First-principles data

We ran r²SCAN+rVV10 on Hf(NO3)4 adsorbed on a full inhibitor layer of aniline (bound by aniline + OH* → C6H6N* + H2O; 4.2 per nm²) on amorphous HfO2 with 6.7 OH per nm² (1.19 nm² cell) (remark: not checked against measurements; one patch of a glass that a learned potential made) and found that its non-dissociative adsorption energy (negative if bound) is -0.51 eV.
When the reaction O-H* + MoCl5 → O-MoCl4* + HCl at a full inhibitor layer of (dimethylamino)trimethylsilane (bound by SiMe3(NMe2) + H* → SiC3H9* + C2H7N; 3.4 per nm²), less one molecule per cell, on OH/H-terminated Si(100)-(2×1) (one of each per dimer, all OH on the same side of the dimer row) (1.18 nm² surface unit cell, gas-phase pressure of 10 Pa) is calculated with transition-state theory on HSE06-D3(BJ)//r²SCAN+rVV10 (remark: not checked against measurements; its electronic state is in doubt; with estimated vibrations), the decadic logarithm of the reverse reaction rate constant, k in s⁻¹, at 400 °C is 1.4 and the log10 of the probability of reaction per gas-surface collision at 400 °C is -7.8.
When H2 adsorbed on Cu2O(100) with 5.6 bridging OH per nm² (a model of copper's native oxide), carrying the product of O-H* + CoCp2 → O-Co(C5H5)* + CpH (1.43 nm² surface unit cell, gas-phase pressure of 10 Pa) is calculated with transition-state theory on rev-vdW-DF2//r²SCAN+rVV10 (remark: not checked against measurements; a bond of the adsorbed molecule is much longer than in the gas; the precursor's own reaction is doubtful), the log10 of the equilibrium site occupancy (fraction of sites) by the intact molecule at 250 °C, neglecting reactions is -8.2.
When the reaction Si-H* + Ru(PhEt)(Et-chd) → Si-Ru(PhEt)(Et-chd·H)* (Ru(PhEt)(Et-chd) = (1-ethyl-1,4-cyclohexadiene)(ethylbenzene)ruthenium) on SiO2(101) in the α-cristobalite phase functionalized with Si-H groups at 4.9 nm⁻² (lateral cell area: 1.63 nm²) is calculated with ωB97M-V//r²SCAN+rVV10 (remark: r2SCAN+rVV10 missed its lab check on barriers; a lower path may exist), the surface reaction barrier starting from the adsorbed state is 1.88 eV and the ΔE‡ relative to the separated reactants is 1.12 eV.
When the reaction BuSH → SBu* + H* (by S-H scission, on the surface's metal atoms; BuSH = butanethiol) on clean c-TaN(100), distorted (1.54 nm² surface unit cell, gas-phase pressure of 10 Pa) is calculated with transition-state theory on r²SCAN+rVV10 (remark: this method missed its lab check on sticking probabilities; a structure isn't fully relaxed; the ideal slab's distortion is peculiar to this cell), the Arrhenius Ea of the reaction from the adsorbed state at 250 °C is 0.08 eV, the log10 of the pre-exponential factor for the reaction from the adsorbed state in s⁻¹ at 250 °C is 13.0, the lg(k/s⁻¹) for the reaction starting from the adsorbed state, 250 °C is 12.2 and the log10 of the probability of reaction per gas-surface collision at 250 °C is 0.0.
When the reaction Mo(CO)6 → Mo(CO)5* + CO* at a full inhibitor layer of (dimethylamino)dimethyl(octyl)silane (bound by SiMe2(nOct)(NMe2) → SiC12H28N* + ½ H2; 1.1 per nm²) on TiN(100) (clean surface) (lateral cell area: 1.78 nm²) is calculated with r²SCAN+rVV10 (remark: not checked against measurements; its electronic state is in doubt), the adsorbed-product state energy with respect to the isolated reactants is -1.15 eV.
We ran r²SCAN+rVV10 on the reaction Ru(acac)2(CO)2 → Ru(acac)2(CO)* + CO* (Ru(acac)2(CO)2 = bis(acetylacetonato)dicarbonylruthenium) at a full inhibitor layer of acetylacetone (enol) (bound by Hacac → C5H7O2* + ½ H2; 2.5 per nm²), less one molecule per cell, on Ru(0001) (clean surface) (lateral cell area: 1.57 nm²) and found that its Bader partial charge on the reacting C atom in the transition-state structure is 0.45 e.
We ran HSE06-D3(BJ)//r²SCAN+rVV10 on bis(tert-butylimido)bis(dimethylamido)molybdenum adsorbed on a full inhibitor layer of acetic acid (bound by AcOH + OH* → C2H3O2* + H2O; 5.4 per nm²) on amorphous Al2O3 with 7.2 OH per nm² (1.11 nm² cell) (remark: not checked against measurements; crowded by its periodic images; one patch of a glass that a learned potential made; the reference layer relaxed to a lower form; the slab has a lower form) and found that its non-dissociative adsorption energy (negative if bound) is -0.88 eV.
We ran r²SCAN+rVV10 on the reaction [C6H6N]* + TiBr4 → Br* + [C6H6N]TiBr3 at a full inhibitor layer of aniline (bound by aniline → C6H6N* + ½ H2; 5.4 per nm²) on Cu(111) (clean surface) (lateral cell area: 1.48 nm²) (remark: not checked against measurements; a lower path may exist; from a constrained structure, not a true saddle) and found that its ΔE‡ relative to the separated reactants is 5.67 eV and its surface reaction barrier starting from the adsorbed state is 6.08 eV.
When the reaction SiH3(NiPr2) → SiH3* + NiPr2* (SiH3(NiPr2) = (diisopropylamino)silane) at a full inhibitor layer of butanethiol (bound by BuSH → C4H9S* + ½ H2; 6.1 per nm²) on W(110) (clean surface) (lateral cell area: 1.48 nm²) is calculated with rev-vdW-DF2//r²SCAN+rVV10 (remark: not checked against measurements; from a constrained structure, not a true saddle; the inhibitors move aside, over an unknown barrier), the ΔE‡ relative to the separated reactants is 6.75 eV, the surface reaction barrier starting from the adsorbed state is 7.10 eV and the ΔE‡ shift of the TS level by the inhibitor (inhibited − uninhibited, best site on each) is 9.36 eV.
When the reaction MoO2Br* + H2 → (MoO2Br·H2)* (with its H-H bond parted) on monoclinic ZrO2(-111) terminated by 4.5 bridging OH per nm² and carrying the product of the step O-H* + MoO2Br2 → O-MoO2Br* + HBr (lateral cell area: 1.33 nm²) is calculated with rev-vdW-DF2//r²SCAN+rVV10 (remark: not checked against measurements), the surface reaction barrier starting from the adsorbed state is 1.71 eV and the ΔE‡ relative to the separated reactants is 1.57 eV.
When the reaction MoOF4 → MoF4* + O* at a full inhibitor layer of acetic acid (bound by AcOH → C2H3O* + O* + ½ H2; 3.9 per nm²) on Mo(110) (clean surface) (lateral cell area: 1.54 nm²) is calculated with rev-vdW-DF2//r²SCAN+rVV10 (remark: not checked against measurements), the adsorbed-product state energy with respect to the isolated reactants is -1.21 eV.
We ran transition-state theory on HSE06-D3(BJ)//r²SCAN+rVV10 on the reaction Ru(tmm)(CO)3 → Ru(tmm)(CO)2* + CO (Ru(tmm)(CO)3 = tricarbonyl(trimethylenemethane)ruthenium) at a full inhibitor layer of pyridine (bound by pyridine → C5H4N* + H*; 2.0 per nm²), less one molecule per cell, on OH-terminated a-MoO3 (4.1 OH/nm²) as a model for molybdenum native oxide (1.46 nm² surface unit cell, gas-phase pressure of 10 Pa) (remark: not checked against measurements; from a constrained structure, not a true saddle; one patch of a glass that a learned potential made; with estimated vibrations) and found that its lg(k/s⁻¹) for the reaction starting from the adsorbed state, 250 °C is -4.5.
When MoCl5 adsorbed on a full inhibitor layer of 3-hexyne (bound by hexyne → C6H10*; 0.6 per nm²) on model ruthenium native oxide, disordered RuO2 on Ru(0001), OH density 3.8 per nm² (lateral cell area: 1.57 nm²) is calculated with r²SCAN+rVV10 (remark: not checked against measurements; its electronic state is in doubt; one patch of a glass that a learned potential made), the non-dissociative adsorption energy (negative if bound) is -2.24 eV.
When tricarbonyl(trimethylenemethane)ruthenium adsorbed on a full inhibitor layer of aniline (bound by aniline + OH* → C6H6N* + H2O; 3.6 per nm²) on w-CoO(0001) with a bridging OH density of 5.7 × 10¹⁴ cm⁻² (Co native oxide model) (1.40 nm² surface unit cell, gas-phase pressure of 10 Pa) is calculated with transition-state theory on HSE06-D3(BJ)//r²SCAN+rVV10 (remark: not checked against measurements; with estimated vibrations), the log10 of the equilibrium site occupancy (fraction of sites) by the intact molecule at 250 °C, neglecting reactions is -7.9.
When H2 adsorbed on β-Si3N4(0001) with 6.0 OH and 6.0 NH per nm², carrying the product of O-H* + Mo(NMe2)4 → O-Mo(NMe2)3* + HNMe2 (lateral cell area: 1.50 nm²) is calculated with ωB97M-V//r²SCAN+rVV10 (remark: not checked against measurements; a bond of the adsorbed molecule is much longer than in the gas; the precursor's own reaction is doubtful; the slab has a lower form), the non-dissociative adsorption energy (negative if bound) is 0.26 eV.